formula & symmetry & case & method & result & measured \\
\hline
MgIrLi$_2$ & I4/mmm & - & PET-MAD-S 1.6 (machine-learned potential) & lowest zone-center optical phonon frequency (negative if imaginary) 136.6 cm^-1 & - \\
AuAgNi6In4 & P3m1 & - & MACE-MPA-0 (machine-learned potential) & lowest zone-center optical phonon frequency (negative if imaginary) 21.09 cm^-1 & - \\
RbNaIrF6 & P312 & - & SevenNet-0 (machine-learned potential) & lowest zone-center optical phonon frequency (negative if imaginary) 39.27 cm^-1 & - \\
ferruccite (sodium fluoroborate) & - & uniaxial [001] strain of +2.4%, laterally clamped & GGA-PBEsol & lowest zone-center optical phonon frequency (negative if imaginary) 53.40 cm^-1; one-third of the trace of the high-frequency dielectric tensor 1.770; zero-frequency electronic refractive index (directional average) 1.330 & unstrained NaBF4 (Cmcm): refractive index = 1.301 (at 589 nm, middle principal value) \\
MgB2GeO6 & R-3 & - & MACE-MPA-0 (machine-learned potential) & lowest zone-center optical phonon frequency (negative if imaginary) 247.3 cm^-1 & - \\
CsCoS$_2$ & R3m & - & GGA-PBEsol & lowest zone-center optical phonon frequency (negative if imaginary) 77.11 cm^-1 & - \\
Ti$_6$Ga$_2$C & P4/mmm & - & GGA-PBEsol & lowest zone-center optical phonon frequency (negative if imaginary) 139.3 cm^-1 & - \\
WCoPt6 & Fmmm & - & EAM (force field) & lowest zone-center optical phonon frequency (negative if imaginary) 50.08 cm^-1 & - \\